Calculated properties

Crystal	Symmetry	Theory	Result
Ba₂Au₃ZnSn₄	P4̄m2, no. 115	r2SCAN meta-GGA	DOS at the Fermi level (SOC included) 0.37 per eV per atom
Nb₂Ir₂GaBi	I4̄2d, no. 122	r2SCAN meta-GGA	electron occupation of the 4p subshell per gallium atom 2.4; centre of gravity of the occupied Ga 4p states with respect to the top of the valence band -2.41 eV; electron occupation of the 6s subshell per bismuth atom 1.6; centre of gravity of the occupied Bi 6s states with respect to the top of the valence band -11.83 eV; electron occupation of the 6p subshell per bismuth atom 3.4; centre of gravity of the occupied Bi 6p states with respect to the top of the valence band -3.70 eV
TlAgNpSe3	Cmcm	r2SCAN+rVV10	m_e* 4.70 m_e
Rb2KTaSe4	I-42m	r2SCAN+rVV10	m_h* (ab plane) 1.2 m_e; m*_h,∥c 1.6 m_e